[RPBE on rescaled rev-vdW-DF2 geometries] interstitial nitrogen just below the copper (111) surface, most stable subsurface site at depths of 2.15 to 4.3 Å, 2.0 N per nm² (remark: the same calculation in rev-vdW-DF2 missed its lab check on pure metals): absorption energy (N taken from gaseous NH3 minus 3/2 H2, negative if exothermic) = 3.17 eV, energy relative to N on the surface = 0.66 eV
[optB88-vdW//rev-vdW-DF2] *NH₃ + *Cl → *NH₂ + *HCl over Si-terminated TiSi(210) (cell axes b < c < a) (remark: the same calculation in rev-vdW-DF2 missed its lab check; a lower minimum lies just before the saddle): activation barrier from the separately adsorbed reactants = 1.76 eV
[r2SCAN meta-GGA] H interstitial in amorphous In-Ga-Zn-O (In:Ga:Zn = 4:1:1), charge state -1, H bonded to Zn (1.65 Å) and Ga (1.74 Å), closest O 2.40 Å away from H (remark: a learned potential made the glass; this method's wavenumbers just missed their lab check): highest harmonic wavenumber of H = 1648 cm-1, Bader charge of H = -0.48 e
[PBE0-D3(BJ)//ωB97X-D3(BJ)] the gas-phase dissociation MoCl5 → MoCl4 + Cl (remark: not checked against measurements): bond dissociation energy at 0 K = 1.85 eV
[r2SCAN-D4/SMD//B3LYP-D4] Si–Ge bond cleavage in SiH₂(OH)-Ge(SiH₃)₃ (a cluster model of SiGe) by F⁻ in aqueous solution, 3 added explicit waters, c(etchant) = 1 mol/L, along the associative path (remark: this method missed its lab check): Gibbs energy of the product complex relative to the separated reactants (25 °C) = -36.5 kJ/mol
[r2SCAN-D4//ωB97X-D3(BJ)] the gas-phase oxidative addition RhCl(CO) + H2 → RhH2Cl(CO) (remark: the same calculation in ωB97M-V missed its lab check on activation energies): activation enthalpy at 298 K (from separated reactants, triplet path) = 69.8 kJ/mol
[r2SCAN meta-GGA] wurtzite AlN (P63mc), Ge on Al's site next to O on N's site, in its lowest form at each charge (remark: the pair may not be bound; its two charges lie on unlike sites or axes; not checked against measurements): transition level above valence band (+2/0) = 2.47 eV, pressure coefficient of the transition level's height above the valence band (+2/0) = 14 meV/GPa, pressure coefficient of the transition level's depth below the conduction band (+2/0) = 28 meV/GPa
[RPBE//rev-vdW-DF2] atomic H adsorbed on Ru(0001) precovered with 2.5 chd per nm², 1.59 nm² cell, chd: 1,3-cyclohexadiene (remark: the same calculation in rev-vdW-DF2 missed its lab check on clean surfaces): formation energy (against H2(g)) = -0.32 eV